{"formula": "(Sr, Si)-codoped w-GaN with Sr on 4.17% and Si on 4.17% of cation sites", "case": "stress-free, one quasi-random Ga44Sr2Si2N48 cell, uniform polarization reversal through the layered hexagonal structure", "xc": "HSE06 on r2SCAN+rVV10 geometries", "remark": "not checked against measurements", "activation barrier for ferroelectric switching [meV per formula unit]": 491.3}
{"formula": "polar orthorhombic ZrO₂ (space group 29) with cation-site Mg at 6.25% and compensating O vacancies on 3.12% of the O sublattice", "case": "(001) film at +2% biaxial strain, one quasi-random Zr30Mg2O62 cell, lowest unconstrained path found for polarization reversal in 32 formula units", "xc": "r2SCAN+rVV10", "remark": "not checked against measurements", "activation barrier for ferroelectric switching [meV per formula unit]": 10.9}
{"formula": "La- and Cl-doped o-ZrO₂ (Pca2₁), La on 3.12% of cation sites and Cl on 1.56% of anion sites", "case": "stress-free, one quasi-random Zr31LaO63Cl cell, uniform polarization reversal through the tetragonal structure", "xc": "r2SCAN", "remark": "not checked against measurements", "activation barrier for ferroelectric switching [meV per formula unit]": 53.1, "energy difference between the reversed and initial states at fixed dopant positions [meV per formula unit]": 11.1, "Ps = ΔP/2 along the c axis [μC/cm2]": 49.7}
{"formula": "(Li, Al)-codoped w-ZnO with Li on 16.7% and Al on 16.7% of cation sites", "case": "stress-free, one quasi-random Zn32Li8Al8O48 cell, lowest unconstrained path found for polarization reversal in 48 formula units", "xc": "PBEsol", "remark": "not checked against measurements", "activation barrier for ferroelectric switching [meV per formula unit]": 41.6}